First-principles data

We ran r2SCAN+rVV10 on RbPbIBr2 in P4/mbm and found that its distance to the next valence band is 0.85 eV. When SrCu5In in I-4m2 is calculated with r²SCAN, the mean Bader charge (Sr) is 1.31 e, the mean Bader charge (Cu) is -0.29 e and the mean Bader charge (In) is 0.16 e. When Nb4P3 in Cmcm is calculated with r²SCAN, the states at the Fermi level per eV per atom of its element (Nb 4d) is 0.65 and the states at the Fermi level per eV per atom of its element (P 3p) is 0.088. We ran r²SCAN on FeSn4 in I4/mmm and found that its states at the Fermi level is 0.37 per eV per atom. We ran HSE06 on NaLi2TiBr6 in P1 and found that its theoretical band gap is 2.57 eV. When Mg9Si5 in R-3c is calculated with r²SCAN, the theoretical band gap is 0.00 eV. When MgPtGe in Pnma is calculated with r²SCAN, the width of hyperbolic range is 0.00 eV and the mean interband ε2 from 800 to 2500 nm is 40. We ran r²SCAN on CrN in P-6m2 and found that its permittivity at 633 nm (ε1) is 8.7 and its permittivity at 633 nm (ε2) is 18. When Bi2MgPdO6 in P2_1/c is calculated with r²SCAN, the hole mass (at 10° from c) is 1.5 m_e, the hole mass (along b) is 3.7 m_e and the hole mass (at 10° from the normal to the bc plane) is 3.9 m_e. We ran r2SCAN+rVV10 on C16H12Cl2CoN8 in P-1 and found that its other spins edge below the valence band top is 0.47 eV and its other spins edge above the conduction band bottom is 0.97 eV. When Pb4SeS3 in R-3m is calculated with r2SCAN+rVV10, the energy of formation is -0.67 eV/atom. When Sc2PtZn in P4/mmm is calculated with r²SCAN, the mean Bader basin volume (Sc) is 11.1 Å³, the mean Bader basin volume (Pt) is 27.1 Å³ and the mean Bader basin volume (Zn) is 22.9 Å³. When Sr3O2(SO4) in Cmc2_1 is calculated with r²SCAN, the energy above hull is 110 meV/atom, the cohesive energy is 5.07 eV/atom and the density is 3.82 g/cm³. When cerussite (PbCO3) is calculated with r²SCAN, the electrons per atom (filled shells, Pb 6s) is 1.9, the band centre from the valence band top (filled shells, Pb 6s) is -5.01 eV, the electrons per atom (filled shells, Pb 6p) is 0.8, the band centre from the valence band top (filled shells, Pb 6p) is -3.71 eV, the electrons per atom (filled shells, C 2p) is 1.4 and the band centre from the valence band top (filled shells, C 2p) is -5.90 eV. We ran r²SCAN on Ag2TeO3 in P21/c and found that its field gradient Vzz (Te) is -41.1 ×10²¹ V/m² and its field gradient's asymmetry (Te) is 0.07. When Zr2RhPt in Amm2 is calculated with r²SCAN, the elastic constant (C11) is 241 GPa, the elastic constant (C12) is 153 GPa, the elastic constant (C13) is 164 GPa, the elastic constant (C22) is 192 GPa, the elastic constant (C23) is 131 GPa and the elastic constant (C33) is 249 GPa. When Ru2SnP in Pmmn is calculated with r²SCAN, the resistivity times mean free path along worst axis is 20.2 ×10⁻¹⁶ Ω m². When TiRh3Al2 in P4/mmm is calculated with r²SCAN, the interband ε2 (3 eV) is 19 and the interband ε2 (5 eV) is 9.1. We ran r²SCAN on Pd14CuIn in Amm2 and found that its quadrupole coupling size (In) is 67.2 MHz and its highest NQR line (In) is 10.9 MHz. We ran r²SCAN on Y4CoCu3 in Pmm2 and found that its mean Bader charge (Y) is 1.47 e, its mean Bader charge (Co) is -1.57 e and its mean Bader charge (Cu) is -1.43 e. When K2NaNpF6 in P2_1/c is calculated with r2SCAN shifted to the HSE06 gap, the refractive index at long wavelengths is 1.46, the electronic permittivity is 2.15, the refractive index at 589 nm is 1.48, the birefringence at long wavelengths is 0.019, the birefringence at 589 nm is 0.024 and the Abbe number is 43. When SrPdNpSe3 in P2_1/m is calculated with r2SCAN+rVV10, the states at the Fermi level per eV per atom of its element (Sr 4d) is 0.024, the states at the Fermi level per eV per atom of its element (Pd 4d) is 0.28, the states at the Fermi level per eV per atom of its element (Np 6d) is 0.042, the states at the Fermi level per eV per atom of its element (Np 5f) is 0.32 and the states at the Fermi level per eV per atom of its element (Se 4p) is 0.085. When Pr2(CN2)NBr in Cmmm is calculated with r²SCAN, the energy of formation is -1.41 eV/atom. When Na2AuNpO6 in C2/m is calculated with r²SCAN, the electron density of states mass is 5.8 m_e, the effective density of conduction states at 300 K is 3.5e+20 per cm³, the distance to the next conduction band is 0.00 eV, the hole mass is 2.2 m_e, the hole density of states mass is 5.3 m_e and the effective density of valence states at 300 K is 3e+20 per cm³.